First-principles data

| formula | symmetry | functional | result |
|---|---|---|---|
| AlB2-type lutetium diboride | - | r2SCAN | electrical resistivity due to phonon scattering at 300 K in the direction of highest conductivity, calculated with r²SCAN 10.08 micro-ohm cm; resistivity ratio of the least conductive to the most conductive direction at the r2SCAN level 1.03; Ziman resistivity ρe-ph at T = 77 K (r²SCAN) 0.87 micro-ohm cm; r2SCAN phonon-limited TCR at 300 K 0.50 % per K; Drude relaxation time at 300 K (r2SCAN) 14.1 fs; r2SCAN plasma frequency 5.84 eV |
| La5NS4 | R-3m, rhombohedral | r2SCAN | electrical resistivity due to phonon scattering at 300 K in the direction of highest conductivity, calculated with r²SCAN 25.96 micro-ohm cm |